Simulation summary

When a Hf–N defect pair (Hf$_{\mathrm{Y}}$–N$_{\mathrm{O}}$) in cubic Y$_2$O$_3$ (charge +1, spin 1/2, on the Y site with 6 O at a mean 2.28 Å, about C1 symmetry, nucleus: O with 1 Hf at 2.17 Å and 3 Y at 2.30 to 2.33 Å, 2.77 Å from the atom with the most spin) is calculated with PBEsol on HSE06 geometries, the isotropic ¹⁷O hyperfine coupling a is -7.45 MHz, the axial ¹⁷O hyperfine coupling b (A∥ = a + 2b) is -8.32 MHz, the quadrupole coupling eQVzz/h of ¹⁷O is 1.32 MHz and the net spin on the atom (in its Voronoi cell) is 0.053 electrons.
When the etch step CF4(g) → CF2 (on 1 N) + 2 F (each on 1 Si), with the surface's Si-N formed (CF4 breaking its C-F bond) on bare (0001) surface of β-Si$_3$N$_4$ (1.50 nm² cell) is calculated with r²SCAN+rVV10 (remark: the surface is metastable, as it has a lower form), the zero-point correction to the activation barrier (from the adsorbed state) is -0.06 eV, the zero-point correction to the transition-state energy (relative to the separated reactants) is -0.03 eV, the zero-point correction to the adsorption energy before reaction is 0.03 eV and the zero-point correction to the reaction energy (from the separated reactants to the product) is 0.04 eV.